Simulation summary

amorphous InGaZnO4 generated with a cooling rate of 3 K/ps, O atom (bonded to 1 In, 1 Ga and 1 Zn; 3.65 Å from the defect) at an O vacancy (charge 0; the missing O was bonded to 1 In, 1 Ga and 1 Zn; nearest metals Ga at 1.5 Å, Zn at 1.8 Å, In at 1.8 Å, In at 3.4 Å and Zn at 3.4 Å) by LAK on r2SCAN geometries (remark: such values missed their lab check; a learned potential made the glass) => quadrupole coupling C_Q of ¹⁷O 3.05 MHz